Computed values

Compound & Space group & Theory & Result & measured \\
\hline
NaBC & P63/mmc & derived from r2SCAN and from AFQMC on cohesion (with the RPA's size correction) & volumetric cohesive energy from auxiliary-field quantum Monte Carlo 0.5245 eV/Å³ & - \\
GaPO4 & C2221 & DFT-r2SCAN & density ρ 3.27 g/cm^3; energy above the convex hull of competing phases 8 meV per atom; cohesion energy 5.24 eV per atom & density 3.26 g/cm³ (orthorhombic (pseudotetragonal), metastable modification, X-ray density) \\
CsPO$_3$ (cesium metaphosphate) & Pnma & DFT-HSE06 & mean atomic volume 20 Å³/atom & - \\
MgSrH$_4$ & Cmc2$_1$ & DFT-r2SCAN & density ρ 2.60 g/cm^3; energy above the convex hull of competing phases -6 meV per atom; cohesion energy 2.63 eV per atom & - \\